wurtzite gallium nitride (No. 186), S_{N}–V_{Ga}, charge -1, spin 1/2, about C1 symmetry, nucleus: Ga with 4 N at 1.92 to 1.95 Å, 1.94 Å from the atom with the most spin by HSE06 hybrid DFT (remark: the isotropic part lacks core polarization) => gallium-69 contact hyperfine constant -96.9 MHz, ⁶⁹Ga anisotropic hyperfine parameter b (A∥ = a + 2b) 3.38 MHz
monoclinic gallium oxide, Re_{Ga}, charge +2, spin 1, on the Ga site with 6 O at a mean 2.00 Å, about C1 symmetry, nucleus: Ga with 4 O at 1.82 to 1.87 Å, 3.4 Å from the atom with the most spin by DD-PBE0 on HSE06 geometries (remark: the isotropic part lacks core polarization) => gallium-69 contact hyperfine constant 25.7 MHz, ⁶⁹Ga anisotropic hyperfine parameter b (A∥ = a + 2b) 1.86 MHz